1. RbF2 [No. 139], +2% uniaxial strain along [100]: SevenNet-l3i5 (machine-learned potential) softest optical mode frequency at q = 0 (negative if unstable) 110.0 cm^-1
2. NbTa2 [Fd-3m]: r2SCAN meta-GGA mass density 13.38 g/cc, average nearest-neighbor distance 2.868 Å, lattice constant a 7.671 Å, average nearest-neighbor distance around Ta (CN = 6) 2.712 Å
3. NbV2C2 [No. 166]: MACE-MPA-0 (machine-learned potential) B0 230 GPa
4. Cu4Al3 [No. 71]: DFT (PBEsol) DOS within ~0.2 eV of EF 0.195 states/eV per atom
5. SnSi3 [No. 166], +1.5% biaxial strain in the (0001) plane: r2SCAN meta-GGA (remark: without LO-TO splitting) highest Γ-point phonon frequency 485 cm^-1
6. chalcopyrite zinc silicon phosphide: PBEsol on HSE06 bands + SOC directionally averaged electron mobility at room temperature 601.8 cm2/V·s, basal-plane component of the electron mobility tensor at room temperature 766.3 cm2/V·s, μn (∥ c, T = 300 K) 272.8 cm2/V·s [expt.: electron mobility = 100 cm²/(V s) (chalcopyrite)]
7. Ta4W [R-3m], -3% uniaxial strain along [11-20]: HSE06 hybrid DFT DOS within ~0.2 eV of EF 0.834 states/eV per atom, tension-positive uniaxial stress -6.495 GPa
8. In2Al2N3P [No. 8]: r2SCAN meta-GGA (remark: doubtful: the gap is so narrow that the bands may be crossed or inverted) computed Eg^dir 0.104 eV
9. ScYN2 [No. 99]: r2SCAN meta-GGA (remark: without LO-TO splitting) highest Γ-point phonon frequency 677 cm^-1
10. HgMg3Te2Se2 [Amm2]: SevenNet-0+D3(BJ) (machine-learned potential) average volume per atom 29.8 Å³/atom
11. InGaAl3P5 [No. 160]: DFT (PBEsol) (remark: doubtful) ε∞ (isotropic average) 9.236, directionally averaged long-wavelength refractive index 3.039
12. Rb3TlCl4 [No. 139]: DFT (PBEsol) me* 0.62 mₑ
13. Li3MoS3F3 [No. 146]: DFT (PBEsol) direction-averaged hole mass mh (harmonic mean) 0.307 mₑ
14. Ba2H3Br [No. 164]: mBEEF computed Eg^dir 3.366 eV
15. MoVB4 [No. 191]: rVV10 average volume per atom 8.4 Å³/atom
16. palladium (Pd), +0.75% biaxial strain in the (111) plane: DFT (PBEsol) ab-plane electron-phonon resistivity at room temperature 8.406 μΩ·cm, phonon-limited electrical resistivity ρc at room temperature 7.945 μΩ·cm, EPC constant λ 0.344, electronic mean free path at room temperature 7.482 nm [expt.: unstrained Pd (Fm-3m): resistivity = 10.5 μΩ cm (electrical conductivity), resistivity = 10.8 μΩ cm (bulk value)]
17. RbK3Na2As2 [No. 156], -3% uniaxial strain along [11-20], other dimensions held: HSE06 hybrid DFT softest optical mode frequency at q = 0 (negative if unstable) 49.99 cm^-1
18. HfLiZn [No. 187]: DFT-LDA average volume per atom 15.6 Å³/atom
19. Co3PtN [Pm-3m]: TPSS heat of formation 0.01 eV per atom
20. Ti2VMoN2 [No. 44], -1% uniaxial strain along [001]: HSE06 hybrid DFT DOS within ~0.2 eV of EF 0.427 states/eV per atom, energy difference ΔE with respect to the unstrained lattice 0.694 meV/atom, tension-positive uniaxial stress -1.992 GPa
21. Al7P2As5 [No. 160]: PET-OMAD-S (machine-learned potential) C44 32.76 GPa, ν_VRH 0.276, hardness (Vickers, empirical estimate) 5.678 GPa, polycrystalline longitudinal elastic wave velocity vl 6.029 km/s, S-wave velocity of the polycrystalline material 3.352 km/s, θD from elastic constants 395.6 K
22. Zn2Cd3SSe4 [No. 44], +1.5% biaxial strain in the (001) plane: Stillinger-Weber (force field) (remark: without LO-TO splitting) highest Γ-point phonon frequency 363 cm^-1
23. MgTi5Al2 [No. 65]: EAM (force field) B0 79 GPa
24. Sc2BiSbSe2 [No. 99]: DFT-LDA average volume per atom 23.4 Å³/atom
25. La2LuScO6 [No. 187]: r2SCAN meta-GGA (remark: without LO-TO splitting) highest Γ-point phonon frequency 650 cm^-1
26. Y3PdAg2 [No. 123], at 1.5 GPa: DFT (PBEsol) softest optical mode frequency at q = 0 (negative if unstable) 61.75 cm^-1
27. Rb2CdO2 [No. 72]: HSE06 hybrid DFT (remark: without LO-TO splitting) highest Γ-point phonon frequency 430 cm^-1
28. Hf2Sn [No. 65], +1% biaxial strain in the (100) plane: HSEsol average volume per atom 21.2 Å³/atom
29. Zr2CoNi [No. 11], +0.5% biaxial strain in the (001) plane: r2SCAN meta-GGA lattice constant a 5.252 Å, b-axis lattice constant 4.054 Å, cell parameter along the c axis 6.461 Å, mass density 7.643 g/cc, average nearest-neighbor distance 2.632 Å, smallest first-neighbour distance of cobalt 2.623 Å
30. In2BAlSb4 [Pm]: PET-MAD-S 1.6 (machine-learned potential) average volume per atom 28.8 Å³/atom
31. YPd7 [Fm-3m]: SG4 average volume per atom 15.5 Å³/atom
32. CaRhCoP2 [No. 119]: SevenNet-0 (machine-learned potential) heat of formation -0.91 eV per atom